Calculated properties

ordered Mg$_{3}$In$_{0.8}$Al$_{0.2}$ in P4/mmm / r²SCAN / R(450 nm): 83 % / R(550 nm): 81 % / R(633 nm): 84 % / R(650 nm): 84 %